First-principles data

We ran r²SCAN on the (010) surface of CaMg5Se6 [C2/m] (11.7 Å film) and found that its surface energy per unit area is 0.86 J/m2.